First-principles data

* cubic BaFeO3 (space group No. 221): SOGGA average DOS within approximately ±0.4 eV of the Fermi level 0.260 states/eV per atom, spin polarisation in the vicinity of the Fermi level -23.53 %, max. atomic spin moment ms 2.832 Bohr magnetons
* ZrAuGa (space group F-43m): HSE06 mean atomic volume 20 Å³/atom
* HfSbS4, P substituting for S (next to 2 Hf and 1 Sb) in a sheet, 1 in 24: BEEF-vdW E_vac − EF 6.2 eV
* tetragonal Ti4TaN4 (space group No. 87), neutral vacancy on the N sublattice, pure-element reservoirs, 36-atom supercell: r2SCAN ΔEf 3.7 eV